Calculations on high-temperature BaGeO$_3$ with r²SCAN (remark: signs depend on the cell's orientation) yield a Pockels coefficient (r63) of 0.98 pm/V, a Pockels coefficient (r52) of 0.48 pm/V and a Pockels coefficient (r41) of 0.36 pm/V.
With r²SCAN, we obtain for AgZn$_2$AlS$_4$ (I-42m) (remark: signs depend on the cell's orientation) a Pockels coefficient (r41) of 1.78 pm/V and a Pockels coefficient (r63) of 1.64 pm/V.
With r²SCAN, we obtain for SrB4O7 (Pmn21) (remark: signs depend on the cell's orientation) a Pockels coefficient (r13) of -0.83 pm/V, a Pockels coefficient (r51) of -0.58 pm/V, a Pockels coefficient (r23) of -0.51 pm/V, a Pockels coefficient (r42) of -0.35 pm/V and a Pockels coefficient (r33) of 0.20 pm/V.
With r²SCAN, we obtain for InPS4 (I-4) (remark: signs depend on the cell's orientation) a Pockels coefficient (r41) of 4.25 pm/V, a Pockels coefficient (r13) of 4.21 pm/V, a Pockels coefficient (r63) of 4.17 pm/V and a Pockels coefficient (r51) of 3.56 pm/V.
With r²SCAN, we obtain for ZnHfN$_2$ (P3m1) (remark: signs depend on the cell's orientation) a Pockels coefficient (r22) of 2.23 pm/V, a Pockels coefficient (r51) of 1.76 pm/V, a Pockels coefficient (r33) of 0.84 pm/V and a Pockels coefficient (r13) of -0.40 pm/V.
Calculations on SrMg$_2$BiSb (P3m1) with r2SCAN and r2SCAN+rVV10 (remark: signs depend on the cell's orientation) yield a Pockels coefficient (r33) of 0.89 pm/V, a Pockels coefficient (r13) of -0.24 pm/V, a Pockels coefficient (r22) of 0.18 pm/V and a Pockels coefficient (r51) of 0.08 pm/V.
With r²SCAN, we obtain for LaTiSbO6 (P312) (remark: signs depend on the cell's orientation) a Pockels coefficient (r22) of -2.89 pm/V and a Pockels coefficient (r41) of -1.88 pm/V.
With r2SCAN and r2SCAN+rVV10, we obtain for SrCaSeS (R3m) (remark: signs depend on the cell's orientation) a Pockels coefficient (r33) of 0.18 pm/V, a Pockels coefficient (r22) of 0.06 pm/V, a Pockels coefficient (r13) of 0.04 pm/V and a Pockels coefficient (r51) of 0.04 pm/V.